Compound	Functional	Remark	Result
I41md TaAs(001) deposited on P212121 As2O5(100)	r2SCAN+rVV10 with HSE06 band edges	this method failed a lab check: a barrier's change between two metals on one substrate	Schottky barrier height for electrons 0.13 eV
Im-3m Cr(111) deposited on P21/c Bi2O3(10-1)	r2SCAN+rVV10 with HSE06 band edges	this method failed a lab check: a barrier's change between two metals on one substrate	Schottky barrier height for electrons 0.64 eV
Os on InAlAs2(001)	r2SCAN with HSE06 band edges	this method failed a lab check: a barrier's change between two contacts on one III–V crystal; this method failed a lab check: a barrier's change between two nitrides or other such compounds on Si or Ge	Schottky barrier height for electrons 0.61 eV; Schottky barrier height for holes 0.75 eV
MoSe2 monolayer/amorphous Ti0.8Al0.2O1.9 interface	r2SCAN with hybrid band edges	a learned potential made the glass; this method failed its lab check	electron injection barrier 0.21 eV
Pnma ZrPtGe(100) on Pm-3m KMgH3(100)	r2SCAN+rVV10 with HSE06 band edges	this method failed a lab check: a barrier's change between two metals on one substrate	Schottky barrier height for electrons 0.20 eV; Schottky barrier height for holes 3.42 eV
GaN/amorphous Ti0.8Hf0.2O1.22N0.52 interface	r2SCAN with hybrid band edges	a learned potential made the glass; this method failed a lab check: barrier for electrons	electron injection barrier 0.047 eV
Ca2N/PbI2 monolayer contact	r2SCAN+rVV10 with HSE06 band edges	the sheet didn't stay whole; this method failed a lab check: a barrier's change between two contacts, against spectra	Schottky barrier height for electrons 1.183 eV
P63/mmc Zr(0001) deposited on P4/nmm BiOCl(001)	r2SCAN+rVV10 with HSE06 band edges	this method failed a lab check: a barrier's change between two metals on one substrate	Schottky barrier height for electrons 1.40 eV
GaN/amorphous Ti0.9B0.1O1.95 interface	r2SCAN with hybrid band edges	a learned potential made the glass; this method failed a lab check: barrier for electrons	electron injection barrier 0.773 eV
4H-SiC/amorphous Mg2Nb2O7 interface	r2SCAN with hybrid band edges	a learned potential made the glass; this method failed a lab check: barrier for electrons	electron injection barrier 0.067 eV
In2AsP(001)/NbIr3 interface	r2SCAN with HSE06 band edges	this method failed its lab check	Schottky barrier height for electrons 0.07 eV; Schottky barrier height for holes 0.68 eV
In(101) on top of LiTaO3(11−20)	r2SCAN+rVV10 with HSE06 band edges	-	Schottky barrier height for electrons 1.00 eV